{"formula": "Y3NiAl3Si2", "sg": "P-62m", "xc": "r2SCAN", "Y 4d PDOS at EF (states/eV/Y atom)": 0.51, "Ni 3d PDOS at EF (states/eV/Ni atom)": 0.61, "Al 3p PDOS at EF (states/eV/Al atom)": 0.23, "Si 3p PDOS at EF (states/eV/Si atom)": 0.18}
{"formula": "monoclinic Ba2InS6U", "sg": "P2_1/c, No. 14", "xc": "r2SCAN+rVV10 shifted to the HSE06 gap", "refractive index in the long-wavelength limit": 2.46, "optical dielectric constant": 6.05, "index of refraction at 589 nm": 2.63, "Δn (long-wavelength limit)": 0.011, "refractive-index anisotropy at 589 nm": 0.014, "threshold energy for direct absorption of 1 per micrometer [eV]": 2.88}
{"formula": "trigonal SeTeW", "sg": "P-3m1, No. 164", "xc": "r2SCAN+rVV10", "average QTAIM charge of W [e]": 0.95, "average QTAIM charge of Te [e]": -0.34, "average QTAIM charge of Se [e]": -0.61}
{"formula": "ZrV2P", "sg": "Cmcm", "xc": "r2SCAN", "E_f [eV atom⁻¹]": -0.87}
{"formula": "Rb2PbBi2", "sg": "C2/m", "xc": "r2SCAN+rVV10", "energy above the convex hull [meV/atom]": 19, "energy of cohesion [eV atom⁻¹]": 2.37, "calculated density [g/cm3]": 6.53, "E_form (SOC) [eV atom⁻¹]": -0.415}
{"formula": "Ga3Ge", "sg": "I4/mmm", "xc": "r2SCAN", "ρλ along the worst axis [×10⁻¹⁶ Ω m²]": 6.33}
{"formula": "Na2PaU2Se6", "sg": "C2/m", "xc": "r2SCAN+rVV10", "electron effective mass m* [m₀]": 0.52}
{"formula": "tetragonal BaLi2SnTe4", "sg": "I-42m, No. 121", "xc": "r2SCAN+rVV10", "average QTAIM charge of Li [e]": 0.89, "average QTAIM charge of Ba [e]": 1.44, "average QTAIM charge of Sn [e]": 0.83, "average QTAIM charge of Te [e]": -1.01}
{"formula": "orthorhombic AlTcTh", "sg": "Pnma, No. 62", "xc": "r2SCAN", "Th 6d PDOS at EF (states/eV/Th atom)": 0.39, "Th 5f PDOS at EF (states/eV/Th atom)": 0.13, "Tc 4d PDOS at EF (states/eV/Tc atom)": 0.42, "Al 3p PDOS at EF (states/eV/Al atom)": 0.21}
{"formula": "trigonal Br6MnNaTl", "sg": "P312, No. 149", "xc": "r2SCAN+U+rVV10", "closest Mn–Br contact distance [angstrom]": 2.69, "closest Tl–Br contact distance [angstrom]": 2.79, "closest Na–Br contact distance [angstrom]": 2.84}
{"formula": "C12H8O2", "sg": "P21/c", "xc": "r2SCAN+rVV10 shifted to the HSE06 gap", "refractive index at 589 nm in a direction 33° from the a axis": 1.93, "refractive index for 589 nm light polarised parallel to the b-axis": 3.41, "refractive index n for 589 nm light polarised at 33° to the c axis": 7.72}
{"formula": "cubic Al18Mg3W2", "sg": "Fd-3m, No. 227", "xc": "r2SCAN", "average QTAIM charge of Mg [e]": 1.49, "average QTAIM charge of W [e]": -5.70, "average QTAIM charge of Al [e]": 0.39}
{"formula": "orthorhombic FeNbO8Sr4", "sg": "Cmmm, No. 65", "xc": "HSE06", "calculated direct gap Eg^dir [eV]": 3.12}
{"formula": "tetragonal Hf2Pd9Pt", "sg": "P4/mmm, No. 123", "xc": "r2SCAN", "reflectance (λ = 450 nm) [%]": 57, "reflectance (λ = 550 nm) [%]": 58, "reflectance (λ = 633 nm) [%]": 56, "reflectance (λ = 650 nm) [%]": 55}
{"formula": "triclinic CaNpO8Se2", "sg": "P-1, No. 2", "xc": "r2SCAN+U", "largest sphere-integrated spin magnetisation [μB]": 0.80}
{"formula": "tetragonal Mg4Pd4Pt5", "sg": "I4/m, No. 87", "xc": "r2SCAN", "DOS(EF) (with SOC) [per eV per atom]": 0.51}
{"formula": "CrRu5Ga4", "sg": "P4/mmm", "xc": "r2SCAN", "closest Ru–Ga contact distance [angstrom]": 2.57, "closest Cr–Ru contact distance [angstrom]": 2.58}
{"formula": "orthorhombic AsBi2Rh3", "sg": "Cmc2_1, No. 36", "xc": "r2SCAN", "number of electrons in occupied 4d states per Rh atom": 8.4, "centroid of the occupied Rh 4d PDOS (EF = 0) [eV]": -2.58, "number of electrons in occupied 6s states per Bi atom": 1.8, "centroid of the occupied Bi 6s PDOS (EF = 0) [eV]": -11.29, "number of electrons in occupied 6p states per Bi atom": 3.0, "centroid of the occupied Bi 6p PDOS (EF = 0) [eV]": -3.57}
{"formula": "orthorhombic GeIn2S4", "sg": "Pnma, No. 62", "xc": "r2SCAN", "electron effective mass along b [m₀]": 0.22, "effective electron mass in the a direction [m₀]": 0.30, "me*[001] [m₀]": 0.46}
{"formula": "trigonal CsF6NaPu", "sg": "P-31c, No. 163", "xc": "r2SCAN+U", "magnitude of the spin contribution to the plutonium magnetic moment in the presence of SOC [μB]": 3.36, "total spin moment M_spin with spin–orbit coupling (SOC) [μB per formula unit]": 3.86}
{"formula": "tetragonal Pt12Sn3W", "sg": "P4/mmm, No. 123", "xc": "r2SCAN", "Bader volume averaged over W sites [Å3]": 12.7, "Bader volume averaged over Pt sites [Å3]": 17.0, "Bader volume averaged over Sn sites [Å3]": 13.8}
{"formula": "monoclinic Sc5Sn2", "sg": "C2/c, No. 15", "case": "119Sn Mössbauer spectroscopy", "xc": "r2SCAN", "Sn Mössbauer isomer shift with respect to CaSnO3 or SnO2 [mm/s]": 1.76, "tin quadrupole splitting Δ [mm/s]": 0.78, "main component Vzz of the EFG tensor at Sn [×10²¹ V/m²]": -9.35, "EFG asymmetry parameter η at the Sn site": 0.18}
{"formula": "orthorhombic AmFe2O6Sr", "sg": "Pmn2_1, No. 31", "xc": "r2SCAN+U", "magnetization [T]": 0.49}
{"formula": "tetragonal Bi2Ge2InPt7", "sg": "I4/mmm, No. 139", "xc": "r2SCAN", "number of electrons in occupied 5d states per Pt atom": 9.0, "centroid of the occupied Pt 5d PDOS (EF = 0) [eV]": -3.15, "number of electrons in occupied 5s states per In atom": 1.1, "centroid of the occupied In 5s PDOS (EF = 0) [eV]": -6.60, "number of electrons in occupied 5p states per In atom": 2.1, "centroid of the occupied In 5p PDOS (EF = 0) [eV]": -4.40}
{"formula": "Mn3Fe", "sg": "Cmcm", "xc": "r2SCAN", "magnetic moment at the Fe site [μB]": 2.41}
{"formula": "triclinic C12H15ClN2OS", "sg": "P-1, No. 2", "xc": "r2SCAN", "r²SCAN energy gap without spin-orbit interaction [eV]": 4.11}
{"formula": "tetragonal Al3GaLa", "sg": "I4mm, No. 107", "xc": "r2SCAN", "unscreened free-carrier plasma energy ħω_p [eV]": 5.09, "minimum principal-axis bare plasma energy ħω_p,min [eV]": 4.75, "lowest volume plasmon energy Ep [eV]": 13.58, "plasmonic quality factor −ε1/ε2 at 633 nm": 0.17, "solar-weighted absorptance of an optically thick sample [%]": 36, "T_lum (film thickness 10 nm) [%]": 19}
{"formula": "rhombohedral Ba8Cl4NP3", "sg": "R-3m, No. 166", "xc": "r2SCAN+rVV10", "average QTAIM charge of Ba [e]": 1.37, "average QTAIM charge of P [e]": -1.86, "average QTAIM charge of N [e]": -1.90, "average QTAIM charge of Cl [e]": -0.87}
{"formula": "orthorhombic Ba2CdP2", "sg": "Cmc2_1, No. 36", "xc": "r2SCAN+rVV10", "closest Cd–P contact distance [angstrom]": 2.66, "closest Ba–P contact distance [angstrom]": 3.11}
{"formula": "monoclinic F7IrK3", "sg": "Cm, No. 8", "xc": "r2SCAN shifted to the HSE06 gap", "calculated offset of the absorption onset above the band gap [eV]": 0.03, "threshold energy for direct absorption of 10 per micrometer [eV]": 3.77, "optical absorption coefficient for vertical transitions at a wavelength of 589 nm [per μm]": 0.00, "ideal solar cell efficiency η (thickness L = 0.5 μm, direct absorption) [%]": 3.9}
{"formula": "orthorhombic Ca3Ge2Si2", "sg": "Immm, No. 71", "xc": "r2SCAN", "ε2^inter(0.5 eV)": 21, "ε2^inter(0.75 eV)": 26, "ε2^inter(1 eV)": 19, "ε2^inter(1.25 eV)": 9.9, "ε2^inter(1.5 eV)": 7.4, "ε2^inter(2 eV)": 5.7}
{"formula": "monoclinic La2NP", "sg": "P2/c, No. 13", "xc": "r2SCAN", "hole effective mass at 3° from the a axis [m₀]": 0.48, "hole effective mass at 3° from the normal to the ab plane [m₀]": 0.58, "hole mass along the b-axis [m₀]": 0.75}